{"formula": "restructured bare (001) surface of monoclinic HfO2 following exchange of 0.9 oxygen atoms per nm² for 2 Cl apiece", "case": "1.05 nm² surface cell", "xc": "r2SCAN+rVV10", "remark": "from a provisional projection", "average Cl–Hf ICOHP of added Cl bonded to 2 Hf [eV]": -3.29, "mean BO(Cl–Hf) by ICOBI, added Cl bonded to 2 Hf": 0.47}